{"formula": "Co3NiMn4", "sg": "Im-3m", "xc": "r2SCAN meta-GGA", "E_f [eV per atom]": -0.21}
{"formula": "tetragonal PdCuAl2", "sg": "P4/mmm, #123", "case": "on the lattice of PdCuZn2", "xc": "HSE06 hybrid DFT", "theoretical VBM–CBM gap [eV]": 0.00}
{"formula": "tetragonal Cu3AsTe4", "sg": "I-42m, #121", "case": "-2% uniaxial strain along [100]", "xc": "HISS", "theoretical VBM–CBM gap [eV]": 0.00}
{"formula": "monoclinic NaCdI3", "sg": "C2/m, #12", "xc": "r2SCAN+D3(BJ)", "polycrystalline shear modulus in the Voigt-Reuss-Hill approximation [GPa]": 5.74, "Young's modulus (Voigt–Reuss–Hill average) [GPa]": 15.57, "Hill-averaged Poisson ratio": 0.356, "longitudinal sound speed in the polycrystalline material [km s⁻¹]": 2.322, "polycrystalline shear wave velocity [km s⁻¹]": 1.099}
{"formula": "tetragonal Ga3AlP4", "sg": "P-4m2, #115", "xc": "LAK", "theoretical smallest direct gap [eV]": 2.379}
{"formula": "trigonal W3MoS3Se5", "sg": "P3m1, #156", "case": "-2% biaxial strain in the (0001) plane", "xc": "PET-OMAD-S+D3(BJ) (machine-learned potential)", "lowest zone-center optical phonon frequency (negative if imaginary) [cm-1]": 21.89}
{"formula": "rhombohedral LiScSn2O6", "sg": "R3, #146", "xc": "r2SCAN meta-GGA", "remark": "without LO-TO splitting", "ω_max(Γ) [cm-1]": 702}
{"formula": "tetragonal La2NiGa", "sg": "P4/mmm, #123", "xc": "DFT-LDA", "E_f [eV per atom]": -0.36}
{"formula": "B2 IrAl", "sg": "Pm-3m, #221", "xc": "revTPSS", "density of states N(E) averaged over approximately EF ± 0.2 eV [states/eV per atom]": 0.246, "average band velocity magnitude at EF [10⁵ m/s]": 3.831}
{"formula": "cubic CuAg", "sg": "Fd-3m, #227", "xc": "r2SCAN meta-GGA", "remark": "doubtful", "density of states N(E) averaged over approximately EF ± 0.2 eV [states/eV per atom]": 0.296}
{"formula": "LaCuS2", "sg": "P3m1", "case": "+2.25% shear strain between [0001] and [1-100]", "xc": "r2SCAN meta-GGA", "remark": "without LO-TO splitting", "ω_max(Γ) [cm-1]": 321}
{"formula": "tetragonal RuS2", "sg": "P4_2/mnm, #136", "xc": "WC", "remark": "without LO-TO splitting", "ω_max(Γ) [cm-1]": 489}